- monoclinic HfO<sub>2</sub>, Ta replacing Hf complexed with interstitial H, overall spin moment 0 μB when the defect charge is 0, 1 μB when it is -1: HISS (remark: from an extrapolated curve; such barriers missed their lab check, and real ones can be far lower) classical activation energy for electron capture at charge 0, from the CC diagram 0.00 eV
- glassy ZrF<sub>4</sub>, reaction ZrI3* + F* + HI(g) → ZrI4* + HF(g) at a top Zr atom (originally bonded to 6 F), 1.39 nm² supercell: HSE06-D3(BJ)//r2SCAN+rVV10 (remark: not checked against measurements; one site of one small amorphous model) reaction energy of the ligand uptake step 0.17 eV
- metathesis reaction YCl<sub>3</sub> + SiH<sub>2</sub>I<sub>2</sub> → YCl<sub>2</sub>I + SiH<sub>2</sub>ClI in the gas phase: PBE0-D3(BJ)//ωB97X-D3(BJ) (remark: not checked against measurements) molar reaction enthalpy Δ<sub>r</sub>H at T = 298 K -3.8 kJ/mol
- a-SiO<sub>2</sub> with OSi(CH3)3 and OH surface densities of 2.1 and 2.1 nm⁻², band of the symmetric Si-O stretch of OH bonded to Si (mixed with the bend of OH bonded to Si; one mode per cell), 1.5 nm² surface cell: PBEsol (remark: one small patch, and a learned potential made the glass) average bond length for the stretching mode 1.622 Å